Compound & Space group & Functional & Bulk modulus [GPa] & experiment \\
\hline
Pa$_{2}$AsS & P4/mmm & r2SCAN meta-GGA & 121 & - \\
cubic lead titanate & - & r2SCAN meta-GGA & 193 & PbTiO3 (P4mm): bulk modulus = 81.56 GPa \\
Ni$_{2}$ZrRuCl$_{12}$ & P2/c & r2SCAN+U+rVV10 & 20 & - \\
palladium phosphide sulfide & Pbcn & r2SCAN+rVV10 & 71 & - \\